| Compound | Symmetry | System | Functional | Remark | Result |
|---|---|---|---|---|---|
| monoclinic HfO2 | P21/c | In on Hf's site next to S on O's site, charge 0, spin 1/2, on the O site with 3 Hf at a mean 2.08 Å, about C1 symmetry, nucleus: S with 1 In at 2.36 Å, 2 O at 2.36 to 2.62 Å and 3 Hf at 2.46 to 2.84 Å, part of the defect and with the most spin | r2SCAN on HSE06 geometries | this charge is never the stable one; the isotropic part lacks core polarization | isotropic hyperfine parameter a for ³³S 55.9 MHz; anisotropic ³³S hyperfine parameter b (A∥ = a + 2b) 48.7 MHz |
| a-InGaZnO (In:Ga:Zn = 1:1:2) | - | O atom (bonded to 1 In, 1 Ga and 1 Zn; 3.13 Å from the defect) at interstitial H (charge -1; as H on metal; nearest metals Zn at 1.7 Å, In at 2.0 Å, In at 2.8 Å, Zn at 3.1 Å and Ga at 3.4 Å) | LAK on r2SCAN geometries | such values missed their lab check; a learned potential made the glass; usually not the lowest form at this charge | C_Q(¹⁷O) 4.78 MHz |
| beta-Ga<sub>2</sub>O<sub>3</sub> | - | substitutional Fe impurity at the Ga site, charge -1, spin 2, on the Ga site with 6 O at a mean 2.00 Å, about Cs symmetry, nucleus: O with 3 Ga at 1.84 to 2.04 Å and 1 Fe at 2.10 Å, 2.1 Å from the atom with the most spin, mean of 3 alike | r2SCAN on HSE06 geometries | - | spin density integrated over the atom's Voronoi cell 0.044 electrons |
| amorphous Al<sub>2</sub>O<sub>3</sub> with 7.2 F/nm² | - | ligand transfer F* + Zn(CH3)2 → CH3* + ZnF(CH3), which hands CH3 to a top Al atom (originally bonded to 2 O and 2 F), 1.11 nm² cell | HSE06-D3(BJ)//r2SCAN+rVV10 | not checked against measurements; one patch of a glass that a learned potential made; the surface is metastable, as it has a lower form | relative energy of the most stable bound configuration found, referenced to the separated reactants -1.20 eV; reaction energy from the most strongly bound state found to the separated products 1.87 eV |
| Cl on O's site in amorphous In-Ga-Zn oxide (In:Ga:Zn = 2:1:1) | - | at an O site originally bonded to In at 2.02 Å, In at 2.06 Å, In at 2.12 Å | DFT-HSE06 | a learned potential made the glass; not checked against measurements; one site in one model | energy of reaction of ½Cl<sub>2</sub> with the oxygen vacancy of charge 0 to give a filled site of charge +1 (Fermi level at the bottom of the conduction band, negative if energetically favourable) -0.77 eV |
| NF<sub>3</sub> on clean hexagonal La<sub>2</sub>O<sub>3</sub>(0001) | - | coverage 0.83 per nm², intact | ωB97M-V//r2SCAN+rVV10 | not checked against measurements; at best metastable, as a reacted form is lower in r2SCAN+rVV10 | energy of adsorption, negative when adsorption is favorable -0.33 eV |
| an adlayer of dmap on Al-terminated NiAl(100) | - | 1.49 nm² cell, dmap: 1-dimethylamino-2-propoxide | rev-vdW-DF2 | a forced packing, past saturation | work function at an adsorbate density of 5.4 nm⁻² 2.75 eV; average net Bader charge on each adsorbate at 5.4 nm^-2 -0.92 e; work function at an adsorbate density of 6.0 nm⁻² 3.04 eV; average net Bader charge on each adsorbate at 6.0 nm^-2 -0.89 e |
| the first transition state in the aqueous cleavage of the Si-C bond of SiH-CH2 at a corner of the cage Si4(CH2)6, whose other corners bear H (a cluster model of SiC) by water | - | 3 further explicit waters, in pure water, associative path; at this point: Si-O forms and 2 H transfers | B3LYP-D4/C-PCM | - | Si-C bond distance (bond to the leaving group) 1.924 Å; magnitude of the imaginary wavenumber 210 1/cm; forming Si–O bond distance 1.821 Å; ∠(incoming group···central atom–leaving group) 119 ° |